Calculated properties

r2SCAN meta-GGA predicts that an In atom (bonded to 6 O; 3.98 Å from the defect) at an O vacancy with one H 3.5 Å away (charge -1; as H on metal; the missing O was bonded to 2 In and 1 Ga; the metals nearest to the vacant site are In at 1.7 Å, In at 1.8 Å, In at 2.1 Å, In at 3.0 Å and In at 3.6 Å) in amorphous multicomponent oxide with In, Ga and Zn cations in a mole ratio of 4:1:1 (remark: such values missed their lab check, which had only other elements; a learned potential made the glass; it may ionize in a larger cell; metals trap two of the electrons, and in HSE06 such forms are almost never as stable as charge +1) has a nuclear quadrupole interaction constant C_Q(¹¹⁵In) of 166 MHz and a η (EFG) of 0.85.